Formula & Space group & Case & Theory & ⟨ε⊥⟩ [%] \\
\hline
rhombohedral Mg2TiSiO6 & R3 & uniaxially strained by -3.6% along [0001] & PBEsol & 0.660 \\
Al3As2Sb & P3m1 & -1.5% uniaxial strain along [1-100] & PBEsol & 0.382 \\
tetragonal TiRuO4 & P-421m & uniaxially strained by -1% along [001] & PBE & 0.364 \\
D022 NbAl3 & I4/mmm & uniaxially strained by +2.4% along [001] & PBEsol & -0.298 \\
tetragonal Sr2ZrTiO6 & I4/m & uniaxially strained by -0.5% along [001] & r2SCAN & 0.145 \\
w-BN & P63mc & uniaxially strained by -1.5% along [0001] & LDA & 0.092 \\
rhombohedral MgSiO3 & R3c & uniaxially strained by -1.5% along [0001] & PBE & 0.262 \\
rhombohedral Ga5P3As2 & R3m & uniaxially strained by +1% along [0001] & PBEsol & -0.180 \\
tetragonal NaZn2Ge2 & I4/mmm & uniaxially strained by +2% along [001] & PBEsol & -0.456 \\
Mo2S2SeTe & P3m1 & +1% uniaxial strain along [0001] & PBE+D3(BJ) & -0.049 \\
CoNiCu & I4mm & +0.5% uniaxial strain along [110] & PBEsol & -0.186 \\
hexagonal Hf5GaSn3 & P63/mcm & uniaxially strained by -0.5% along [1-100] & PBEsol & 0.120 \\